Calculated properties

According to LAK ΔSCF on r²SCAN geometries, an O atom (neighbours Ga at 1.85 Å (which has 4 O), Ga at 1.89 Å (4 O), In at 2.13 Å (5 O); 2.38 Å from the defect) at an O vacancy (charge +2; the missing O was bonded to 1 In and 2 Ga; nearest metals Ga at 1.9 Å, In at 2.2 Å, Ga at 2.3 Å, Ga at 3.2 Å and Ga at 3.3 Å) in amorphous indium gallium oxide with an atomic In:Ga ratio of 1:5 (remark: not checked against measurements; a learned potential made the glass; without the cell's charged background, about 0.2 eV higher per unit of positive charge) has a core-level O 1s binding-energy shift (relative to its element's mean in the defect-free film) of 0.52 eV.